DFT results

When the etch step (*F)2(*O)2(*OH)GaF → the surface without it + GaF3(g) (GaF3 leaving; once the site has reacted with 3 HF) on bare amorphous InGaZnO4 (1.16 nm² cell) is calculated with RPBE//r²SCAN+rVV10 (remark: not checked against measurements; one patch of a glass that a learned potential made; other bonds change too; the products lie above the transition state; the saddle covers only part of the step; the saddle may be that of another motion), the forward activation energy is 0.14 eV and the largest cumulative energy rise from any state to a later one on the reaction and desorption pathway is 2.20 eV.

When the ligand transfer F* + SiHCl(CH3)2 → Cl* + SiHF(CH3)2, which hands Cl to a top Al atom (originally bonded to 2 O and 2 F) on F-terminated α-Al2O3(0001) (10.2 F/nm²) (1.37 nm² cell) is calculated with rev-vdW-DF2//r²SCAN+rVV10 (remark: r2SCAN+rVV10 missed its lab check on barriers; the starting site has a lower form), the barrier height measured from the adsorbed state is 0.46 eV, the transition state energy with respect to the separated reactants is -0.17 eV, the backward barrier from the adsorbed product state is 0.49 eV and the largest cumulative energy rise from any state to a later one on the reaction and desorption pathway is 0.50 eV.

We ran PBE0-D3(BJ) on r²SCAN+rVV10 geometries on the reaction Si-N + CH3OH → Si-OCH3 + H-N of one molecule with one Si-N bond in Si44N62H26 model of a-SiN:H with 20% hydrogen content (at one 1.76 Å bond picked as typical, with the attacked Si bonded to 4 N, and the leaving N to 1 H and 2 Si at angles of 103° and 121° to the bond) (remark: barely checked against measurements; the glass is a bond-switching model; other bonds change too; probably about 0.2 eV too low, to judge by coupled cluster on molecules; includes the molecule's move from another atom, where it may react more easily; the attacked bond doesn't fully break) and found that its E_act with respect to the molecule's most favorable state next to the bond is 1.75 eV.

We ran r²SCAN+rVV10 on the reaction SiH2CH3* → SiH(CH3)* + H* (decomposition of an adsorbed fragment; the group's H moves to a surface Si atom that is bonded to its site, and its Si atom bonds to a surface Si atom that is bonded to its site) at neighbouring atoms of two dimers in one row (Si-SiH2CH3 and Si-H) on otherwise clean Si(001)-(2×1) surface (2.36 nm² cell) (remark: this method missed its lab check on barriers; a bare dimer is flat rather than buckled in some state) and found that its activation energy barrier (Ea) is 0.54 eV and its barrier for the reverse reaction is 0.72 eV.

We ran ωB97M-V//r²SCAN+rVV10 on the reaction BuSH → SBu* + H* (by S-H scission, opening one of the surface's Si-O bonds; BuSH = butanethiol) on amorphous SiO2 with 4.1 F per nm² (1.45 nm² cell) (remark: r2SCAN+rVV10 missed its lab check on barriers; an unconfirmed saddle; one patch of a glass that a learned potential made; the slab has a lower form) and found that its barrier height measured from the adsorbed state is 1.88 eV and its ETS relative to the separated reactants is 1.16 eV.

When the reaction NH3(g) → NH2* + H* (dissociative adsorption; NH2 goes to the Ga atom and H to the N atom) at two bonded surface atoms (bare Ga and bare N) on clean (10-10) face of GaN (1.32 nm² cell) is calculated with HSE06-D3(BJ)//r²SCAN+rVV10 (remark: r2SCAN+rVV10 missed its lab check on barriers), the ΔE‡ (from the adsorbed state) is 0.84 eV and the ETS relative to separated reactants is -0.80 eV.

When the ligand transfer F* + AlCl(CH3)2 → CH3* + AlFCl(CH3), which hands CH3 to a top Hf atom (originally bonded to 5 F and 3 O; already with 2 CH3 in place of as many F) on fluorinated monoclinic HfO2(-111), with 18.3 F per nm² (1.31 nm² cell) is calculated with rev-vdW-DF2//r²SCAN+rVV10 (remark: r2SCAN+rVV10 missed its lab check on barriers; a higher saddle may lie on the way; a surface atom is also pulled from its site; the barrier may be largely the molecule's release from another site; the starting surface has a lower form; the surface is metastable, as it has a lower form), the barrier height measured from the adsorbed state is 1.16 eV, the transition state energy with respect to the separated reactants is 0.04 eV, the backward barrier from the adsorbed product state is 1.10 eV and the largest cumulative energy rise from any state to a later one on the reaction and desorption pathway is 1.89 eV.

When the reaction Ge-H* + PCl3 → Ge-Cl* + PHCl2 on Si0.5Ge0.5(100)-(2×1), with one H on each dimer atom (1.22 nm² cell) is calculated with HSE06-D3(BJ)//r²SCAN+rVV10 (remark: r2SCAN+rVV10 missed its lab check on barriers; a lower path may exist; one random arrangement of the alloy), the barrier height measured from the adsorbed state is 1.30 eV and the ETS relative to the separated reactants is 0.81 eV.